GGA-PBE run on trigonal KNaPb7 in P3m1, #156 finished: mass per unit volume = 7.777 g/cc, mean NN distance = 3.414 Å, unit-cell edge length a = 6.855 Å, unit-cell edge length c = 7.937 Å, mean bond length at the K site for 18-fold coordination = 4.207 Å, mean bond length at the Na site for 18-fold coordination = 4.146 Å
GGA-PBEsol run on triclinic Al4Li9 in P-1, #2 finished: unit-cell edge length a = 4.444 Å, lattice parameter b = 5.334 Å, unit-cell edge length c = 9.542 Å
r²SCAN run on Al5PAs3Sb in Imm2, (010) surface, 4.1 Å film finished: ionisation energy = 5.27 eV
r²SCAN run on hexagonal BaS (11-20) in P6_3/mmc, #194, 10.9 Å film finished: surface formation energy = 0.68 J m⁻²
GGA-PBEsol run on monoclinic Al5InN2P4 in Pm, #6 finished: E_mix (ref. In3NP2 and Al3NP2, both Pm) = 21.71 meV per atom
GGA-PBEsol run on rhombohedral CHfNZr in R3m, #160 finished: unit-cell edge length a = 3.245 Å, unit-cell edge length c = 31.75 Å
GGA-PBE run on ZrTa2C3 in C2/m, Sc substituting for Zr, 16.7% Sc finished: density of states within about 0.4 eV of the Fermi energy = 0.281 states/eV per atom
GGA-PBE run on beta′-CuZn (1 1 0), 6.2 Å film finished: density of states within about 0.2 eV of the Fermi energy = 0.360 states/eV per atom
LDA run on hexagonal BaNbO3 in P6_3/mmc, #194, substitutional lanthanum on the barium site (LaBa) (site 1 of 2), 1 in 6 finished: unit-cell edge length a = 5.803 Å, unit-cell edge length c = 13.91 Å, average nearest-neighbor distance at the 12-coordinate dopant site = 2.886 Å, ΔV_atom/V_atom = -0.844 %
r²SCAN run on FeB-type SiTi (0 0 1), 5.0 Å film finished: surface formation energy = 2.53 J m⁻²
GGA-PBEsol run on BCT-OZn, neutral oxygen vacancy defect (VO), under +3% of biaxial strain in the (001) plane, 32-atom cell, O-rich finished: formation energy E_f = 3.91 eV
PET-OMAD-S (machine-learned potential) run on Pt5CdAs in P4/mmm, Si substituting for As, 1 in 4 finished: energy of substitution = -1.46 eV
PET-OMat-S (machine-learned potential) run on trigonal Al3Ga3PSb5 in P3m1, #156, neutral gallium vacancy defect (VGa) (site 2 of 3), 36-atom cell, from the pure elements finished: formation energy E_f = 2.00 eV
GGA-PBEsol run on cubic Ga2RhRu (1 1 0) in Fm-3m, #225, 10.6 Å film finished: surface formation energy = 1.91 J m⁻²
rVV10 run on trigonal ordered WS0.75Te1.25 in P3m1, #156, neutral sulfur vacancy defect (VS) (site 2 of 3), 48-atom cell finished: net spin magnetic moment per cell = 0.087 Bohr magnetons, largest atomic spin magnetic moment = 0.019 Bohr magnetons
LDA run on theta-Al2O3 in C2/m, (100) surface, 17.4 Å film finished: electron affinity (EA) = 2.96 eV; vs experiment: Al2O3 (amorphous): electron affinity 3 eV
r²SCAN run on orthorhombic Ge2HfPt (1 0 0) in Pmn2_1, #31, 5.8 Å film (remark: doubtful: it includes the strain energy of another functional's geometry) finished: surface formation energy = 1.47 J m⁻²
GGA-PBE run on RuIr in P-6m2 finished: formation energy from the elements = -0.04 eV per atom
GGA-PBEsol run on monoclinic AlSi2Y2 in C2/m, #12, neutral yttrium-on-aluminum antisite (YAl), under +1.5% of biaxial strain in the (001) plane, 35-atom cell finished: density of states within about 0.4 eV of the Fermi energy = 0.452 states/eV per atom
GGA-PBE run on anti-CdI2-type OTi2 (10-10), 10.3 Å film finished: surface formation energy = 2.61 J m⁻²
PET-OMAD-S (machine-learned potential) run on tetragonal ordered Cd0.5Zn0.5Te (1 1 0) in I-42d, #122, 6.7 Å film finished: surface formation energy = 0.30 J m⁻²
GGA-PBEsol run on PdNiSi2 in Pmn21, (010) surface, 5.4 Å film finished: vacuum work function = 4.98 eV
WC run on monoclinic GeHfO4 (0 0 1) in P2/c, #13, 9.9 Å film finished: electron affinity (EA) = 2.99 eV
GGA-PBEsol run on tetragonal HfO6Sr2Ti (1 0 0) in I4/m, #87, 11.2 Å film finished: electron affinity (EA) = 3.22 eV
HSE06@PBE run on tetragonal ordered ZnTe0.5S0.5 in P-4m2, #115 finished: calculated electronic band gap = 1.71 eV; vs experiment: ZnTe0.5S0.5 (alloy): band gap 2.36 eV
PET-OMAD-S (machine-learned potential) run on orthorhombic Ge2MoSi4W2 in Fmm2, #42 finished: bulk modulus K = 202 GPa
PBE+D3(BJ) run on hexagonal S2W in P6_3/mmc, #194, 2D sheet, 2 layers finished: cleavage energy = 0.58 J m⁻²
LDA run on Si5CGe4 in R3m, (11-20) surface, 3.8 Å film finished: ionisation energy = 5.15 eV
PBE+D3(BJ) run on Bi3Se4 in R-3m, sheet, 2 layers finished: vacuum work function = 4.57 eV
r²SCAN run on monoclinic CIY in C2/m, #12 (remark: doubtful: it includes the strain energy of another functional's geometry) finished: formation energy from the elements = -1.17 eV per atom
PBE+D3 run on trigonal O2Sn (0001) in P3_221, #154, 6.4 Å film (remark: doubtful: it includes the strain energy of another functional's geometry) finished: surface formation energy = 0.78 J m⁻²
GGA-PBE run on monoclinic MgO3Ti (0 0 1) in C2/m, #12, 6.4 Å film (remark: doubtful: it includes the strain energy of another functional's geometry) finished: surface formation energy = 0.55 J m⁻²